[r2SCAN+rVV10 on r2SCAN geometries] an extra Co atom in amorphous Ta3N5, charge +2, Fermi level at mid-gap, mean over cells' lowest sites (remark: not checked against measurements; a learned potential made the glass; the glass settled further in some cells): solution energy (against bulk Co) = -1.10 eV, solution energy (against a free Co atom) = -5.99 eV
[PBE0-D3(BJ) on r2SCAN+rVV10 geometries] glassy Ta3N5, one N2 molecule, at one cell's lowest site, centred 2.44 Å from the nearest atom of the undisturbed glass, closest contact N to Ta 2.23 Å (remark: not checked against measurements; a learned potential made the glass; bonds of the glass change; for the intact gas, which may also react with the glass): solution energy (from the free gas, negative if bound) = 1.76 eV
[r2SCAN] IrSi in Pnma, Hf on Si's site (remark: not checked against measurements): solution energy (against bulk Hf and bulk Si) = 0.60 eV
[optB86b-vdW on r2SCAN geometries] WC (tungsten carbide) in P-6m2, #187, Ga-on-W substitution (remark: not checked against measurements): solution energy (against bulk Ga and bulk W) = 4.79 eV
[RPBE on rescaled r2SCAN geometries] MoSi2 (molybdenum disilicide) in I4/mmm, #139, O bound to the Si vacancy, O next to 2 Si and 1 Mo, including the vacancy's formation, O taken from H2O with release of H2, removed Si referred to the pure element (remark: not checked against measurements; vacancy energies converge slowly with the cell's size in this crystal): solution energy (without zero-point energy) = 3.98 eV, solution energy (with zero-point energy from r2SCAN) = 3.76 eV
[PBEsol on r2SCAN geometries] TaSi2 (tantalum disilicide) in P6222, #180, Bi-on-Si substitution, rich limits set by the pure elements or spontaneous vacancies, ignoring other compounds (remark: not checked against measurements): solution energy (Ta-rich, Bi from bulk Bi) = 2.52 eV, solution energy (Si-rich, Bi from bulk Bi) = 3.39 eV
[PBEsol on r2SCAN geometries] Ta4N5 (tantalum nitride) in I4/m, #87, Mo-on-Ta substitution, rich limits set by the pure elements or spontaneous vacancies, ignoring other compounds (remark: not checked against measurements): solution energy (Ta-rich, Mo from bulk Mo) = 1.77 eV, solution energy (N-rich, Mo from bulk Mo) = -1.06 eV
[RPBE on r2SCAN geometries] ZrN in Fm-3m, Ir on N's site (remark: not checked against measurements): solution energy (against bulk Ir and N2) = 5.49 eV
[HSE06 on r2SCAN geometries] an extra Rh atom in amorphous silicon oxycarbide with 9% C and no H, charge +1, Fermi level at mid-gap, mean over cells' lowest sites (remark: not checked against measurements; the glass is a bond-switching model): solution energy (against a free Rh atom) = -1.65 eV
[PBEsol on r2SCAN geometries] Al (aluminum) in Fm-3m, #225, Y at a substitutional site (remark: not checked against measurements): solution energy (against bulk Y) = -0.45 eV
[r2SCAN] HfN (hafnium nitride) in Fm-3m, #225, Rh-on-N substitution (remark: not checked against measurements): solution energy (against bulk Rh and N2) = 6.13 eV
[PBEsol on rescaled r2SCAN geometries] WSi2 (tungsten disilicide) in I4/mmm, #139, F bound to the W vacancy, F next to 1 Si, including the vacancy's formation, F taken from HF with release of H2, removed W referred to the pure element (remark: not checked against measurements; vacancy energies converge slowly with the cell's size in this crystal): solution energy (without zero-point energy) = 4.39 eV, solution energy (with zero-point energy from r2SCAN) = 4.34 eV
[r2SCAN] AuAl2 (purple plague) in Fm-3m, #225, Be-on-Au substitution (remark: not checked against measurements): solution energy (against bulk Be and bulk Au) = 1.74 eV
[optB86b-vdW on r2SCAN geometries] Mo2C (dimolybdenum carbide) in Pbcn, #60, Re-on-Mo substitution (remark: not checked against measurements): solution energy (against bulk Re and bulk Mo) = 0.55 eV
[RPBE on r2SCAN geometries] RuAl (ruthenium aluminide) in Pm-3m, #221, La-on-Ru substitution (remark: not checked against measurements): solution energy (against bulk La and bulk Ru) = 2.82 eV
[PBEsol on r2SCAN geometries] Ni-Al compound Ni2Al3 in P-3m1, #164, Na-on-Al substitution, the lowest of the inequivalent sites (remark: not checked against measurements): solution energy (against bulk Na and bulk Al) = 3.07 eV
[r2SCAN] ZrB2 (zirconium diboride) in P6/mmm, #191, Cl bound to the Zr vacancy, Cl next to 4 B and 2 Zr, including the vacancy's formation, Cl taken from Cl2 gas, removed Zr referred to the pure element (remark: not checked against measurements): solution energy (without zero-point energy) = 9.05 eV, solution energy (with zero-point energy) = 9.08 eV
[PBEsol on r2SCAN geometries] MoP (molybdenum phosphide) in P-6m2, #187, Mn-on-P substitution, rich limits set by the pure elements or spontaneous vacancies, ignoring other compounds (remark: not checked against measurements): solution energy (Mo-rich, Mn from bulk Mn) = 1.98 eV, solution energy (P-rich, Mn from bulk Mn) = 3.50 eV
[r2SCAN] CoSi in P213, He trapped at a vacancy of Si, He next to 7 Co and 6 Si, including the vacancy's formation, He taken from He gas, removed Si referred to the pure element (remark: not checked against measurements): solution energy (without zero-point energy) = 4.80 eV, solution energy (with zero-point energy) = 4.90 eV
[RPBE on r2SCAN geometries] CuAl2 (copper dialuminide) in I4/mcm, #140, Sb-on-Al substitution (remark: not checked against measurements): solution energy (against bulk Sb and bulk Al) = 0.71 eV
[r2SCAN] Ni2Si (dinickel silicide) in Pnma, #62, Ag-on-Si substitution (remark: not checked against measurements): solution energy (against bulk Ag and bulk Si) = 2.56 eV
[r2SCAN] TiAlN2 (titanium aluminum nitride) in I41/amd, #141, Cr interstitial, an ordered alloy (remark: not checked against measurements): solution energy (against bulk Cr) = 8.82 eV
[HSE06 on r2SCAN geometries] Ca_i in amorphous ZrO2, charge +2, Fermi level at mid-gap, mean over cells' lowest sites (remark: not checked against measurements; a learned potential made the glass): solution energy (against a free Ca atom) = -6.69 eV
[RPBE on rescaled r2SCAN geometries] TiC (titanium carbide) in Fm-3m, #225, I bound to the Ti vacancy, I next to 6 C, including the vacancy's formation, I taken from I2 gas, removed Ti referred to the pure element (remark: not checked against measurements): solution energy (without zero-point energy) = 9.90 eV, solution energy (with zero-point energy from r2SCAN) = 9.92 eV
[r2SCAN] Ni3Al (trinickel aluminide) in Pm-3m, #221, He bound to the Al vacancy, He next to 12 Ni, including the vacancy's formation, He taken from He gas, removed Al referred to the pure element (remark: not checked against measurements; run without spin, though r2SCAN would give the crystal moments): solution energy (without zero-point energy) = 5.45 eV, solution energy (with zero-point energy) = 5.53 eV
[r2SCAN] an extra La atom in amorphous SiO2 of low density, charge 0, mean over cells' lowest sites (remark: not checked against measurements; the glass is a bond-switching model): solution energy (against bulk La) = 0.35 eV, solution energy (against a free La atom) = -3.58 eV
[RPBE on r2SCAN geometries] Ta4N3 (tantalum nitride) in I4/mmm, #139, Ag interstitial, vacancy-ordered rock-salt structure (remark: not checked against measurements): solution energy (against bulk Ag) = 6.65 eV
[r2SCAN] Na_i in amorphous Ta2N, relaxed from the largest voids, mean over sites (remark: not checked against measurements; a learned potential made the glass; the glass settled further at some sites; an estimate, as the glass settled further at some sites): solution energy (against bulk Na) = 1.62 eV
[optB86b-vdW on r2SCAN geometries] Ti2AlC (titanium aluminum carbide) in P63/mmc, #194, Cr-on-Al substitution (remark: not checked against measurements): solution energy (against bulk Cr and bulk Al) = 2.35 eV
[r2SCAN+rVV10] amorphous MgSiO3, one Kr atom, at one cell's lowest site, centred 2.69 Å from the nearest atom of the undisturbed glass, closest contact Kr to O 2.85 Å (remark: not checked against measurements; a learned potential made the glass; bonds of the glass change; counted from a lower form of the glass): solution energy (from the free gas, negative if bound) = 0.01 eV, zero-point correction to the solution energy = 0.01 eV
[HSE06 on r2SCAN geometries] interstitial Mn impurity in hydrogenated silicon nitride dielectric (amorphous SiN:H, [H] = 20 at.%), charge +3, Fermi level at mid-gap, mean over cells' lowest sites (remark: not checked against measurements; the glass is a bond-switching model; the guest binds to a flaw of the glass in some cells): solution energy (against a free Mn atom) = 1.46 eV
[PBEsol on rescaled RPBE geometries] Co (cobalt) in Fm-3m, #225, S–vacancy complex, ferromagnetic, S next to 12 Co, including the vacancy's formation, S taken from H2S with release of H2 (remark: not checked against measurements): solution energy (without zero-point energy) = 0.36 eV